First-principles data

(0001) face of hexagonal-phase La2O3 after hydroxylation, with OH at an areal density of 10.0 nm⁻², Zr atom (in C4H12N2Zr; bonded to 2 N, and to 3 O of the surface) of the adsorbed product of the step O-H* + O-Zr(NMe2)3* → (O)2Zr(NMe2)2* + HNMe2 (earlier: Zr(NMe2)4 binds at O-H and loses NMe2 as HNMe2), adsorbed at a surface density of 0.83 × 10¹⁴ per cm²
functional: HSE06 ΔSCF on r2SCAN+rVV10 geometries
remark: not checked against measurements; one of several forms of this termination; the surface is metastable, as it has a lower form; the product may have lower forms; a little less sure, as it converged slowly; less sure for a transition metal in a compound
core-level Zr 3d5/2 binding-energy shift (relative to Zr bonded to 4 N in gaseous Zr(NMe2)4): -1.51 eV

hydroxylated m-ZrO2(-111) at a bridging OH coverage of 4.5 nm⁻², surface Zr atom (bonded to 6 O, and to N of the adsorbate; 1.4 Å below the adsorbate-free surface's top heavy atom) beside intact adsorbed Hf(NMe2)4, adsorbed at a surface density of 0.75 × 10¹⁴ per cm²
functional: r2SCAN ΔSCF on r2SCAN+rVV10 geometries
remark: its lab check passed, but had no case like this; a bond of the surface opens; less sure for a transition metal in a compound
core-level Zr 3d5/2 binding-energy shift (relative to the substrate's own line): -0.08 eV
initial-state part of the Zr 3d5/2 shift (relative to the substrate's own line): -0.05 eV
final-state (screening) part of the Zr 3d5/2 shift (relative to the substrate's own line): -0.03 eV